Calculated properties

Compound; System; Functional; Remark; log10 of the net rate per site in s⁻¹ at 150 °C, ignoring competing reactions; log10 of the net rate per site in s⁻¹ at 250 °C, ignoring competing reactions; log10 of the net rate per site in s⁻¹ at 350 °C, ignoring competing reactions; log10 of the net rate per site in s⁻¹ at 450 °C, ignoring competing reactions
a-SiO2 with an OH site density of 4.1 sites/nm²; reaction O-H* + SiMe3(NHSiMe3) → O-SiMe3* + SiMe3(NH2) (SiMe3(NHSiMe3) = hexamethyldisilazane), 1.45 nm² cell, gas at 10 Pa; transition-state theory on r2SCAN+rVV10; "this method missed its lab check on sticking probabilities; one patch of a glass that a learned potential made; the reference surface relaxed to a lower form; the slab has a lower form"; 1.9; 0.9; 0.2; -0.3